{"formula": "CuBe₂GaS₄", "sg": "I4̄, #82", "case": "element: Ga", "xc": "DFT-r2SCAN", "field gradient Vzz at Ga [10²¹ V/m²]": 1.73, "asymmetry η of the gradient at Ga": 0.00, "quadrupole coupling of ⁶⁹Ga [MHz]": 7.16, "quadrupole resonance frequency of ⁶⁹Ga [MHz]": 3.58}